bismuth niobium telluride Bi2Nb3Te5 (I-43m, no. 217), temperature: 600, bands: hse06, carriers: holes, doping: 19
functional: AMSET without the carriers' screening of phonons (r2SCAN's bands fitted to HSE06's, with spin-orbit coupling)
μp at 600 K from AMSET: 91 cm² V⁻¹ s⁻¹
second-best-axis μp at 600 K computed with AMSET: 91 cm² V⁻¹ s⁻¹
polar optical phonon (POP) fraction of intrinsic hole scattering at 600 K: 93 %
hole POP scattering rate at 600 K (undoped crystal): 16.8 per ps
hole drift mobility μ computed using AMSET at a carrier density of 10¹⁹ cm⁻³ and 600 K: 69 cm² V⁻¹ s⁻¹
σ (p = 10¹⁹ cm⁻³, 600 K, AMSET): 111 S/cm